Formula; Space group; System; experiment; Method; Remark; E_surf [J/m²]
(11-20) Ta3WC3 surface; R3m; 6.1-Å-thick slab; -; HSE; doubtful: it includes the strain energy of another functional's geometry; 3.5
(110) MoCo3Al2 surface; P4/mmm; 3.9-Å-thick slab; -; PBEsol+SOC; -; 2.7
Ga; Cmcm; (110) surface, 15.7 Å film; Ga (Cmce): mean surface energy 0.77 J/m² (293 K); LDA; doubtful: it includes the strain energy of another functional's geometry; 0.6
U2Pt2In; P4/mbm; (100) surface, 11.5 Å film; -; r²SCAN; "not the ground state; doubtful: it includes the strain energy of another functional's geometry"; 1.5
MgAgCu; P4/nmm; (001) surface, 10.0 Å film; -; GGA-PBEsol; -; 1.2
(100) TlNi3O6 surface; C2/m; 9.4-Å-thick slab; -; GAM; doubtful: it includes the strain energy of another functional's geometry; 0.5
(100) Ti3GaC surface; P4/mbm; 11.6-Å-thick slab; -; r²SCAN; -; 2.4
(100) Ti2NbCN2 surface; I4mm; 7.6-Å-thick slab; -; HSE; doubtful: it includes the strain energy of another functional's geometry; 3.1
(001) Rb2ZrCl2I4 surface; C2/m; 19.2-Å-thick slab; -; r²SCAN+rVV10; -; 0.1
(010) Y6AsSe5 surface; C2/m; 6.0-Å-thick slab; -; HSE12s; doubtful: it includes the strain energy of another functional's geometry; 0.9
(101) LaNi4Ge2 surface; I4/mcm; 10.5-Å-thick slab; -; HSE; doubtful: it includes the strain energy of another functional's geometry; 1.5
(110) YZrN2 surface; P4/mmm; 7.0-Å-thick slab; -; r²SCAN; -; 1.3
Pd3Se2; R32; (0001) surface, 7.8 Å film; -; HSE; doubtful: it includes the strain energy of another functional's geometry; 1.1
(100) ordered InP0.4As0.6 surface; I-4m2; 4.2-Å-thick slab; -; HSE; -; 0.5
(110) Ru2PtNiAl4 surface; P4/mmm; 6.4-Å-thick slab; -; HSE12; doubtful: it includes the strain energy of another functional's geometry; 2.2
(110) Sc2ZrZn surface; P4/mmm; 4.5-Å-thick slab; -; SevenNet-l3i5 (machine-learned potential); -; 0.7